{"formula": "molybdenum oxytetrafluoride (MoOF4)", "sg": "P21/c", "xc": "r2SCAN+rVV10", "stiffness matrix element C44 [GPa]": 9.9, "stiffness matrix element C55 [GPa]": 8.7, "stiffness matrix element C66 [GPa]": 12.0, "stiffness matrix element C15 [GPa]": 1.6, "stiffness matrix element C25 [GPa]": -1.4, "stiffness matrix element C35 [GPa]": -0.4}